* a free-standing (201) film of 8 cation layers cut from antipolar orthorhombic (Pbca) Hf0.5Zr0.5O2, indexed on a 10.0 × 5.2 × 5.1 Å cell, Hf and Zr in alternate planes, with 3 H2O taken up on each face per 75 Å² cell: r2SCAN+rVV10 (remark: not checked against measurements; sensitive to the arrangement of H) spacing between cation layers 1 and 2 (counted from the face with the higher vacuum level) 1.678 Å, spacing between cation layers 2 and 3 (counted from the face with the higher vacuum level) 1.835 Å, spacing between cation layers 3 and 4 (counted from the face with the higher vacuum level) 1.768 Å, spacing between cation layers 4 and 5 (counted from the face with the higher vacuum level) 1.789 Å, spacing between cation layers 5 and 6 (counted from the face with the higher vacuum level) 1.769 Å, spacing between cation layers 6 and 7 (counted from the face with the higher vacuum level) 1.832 Å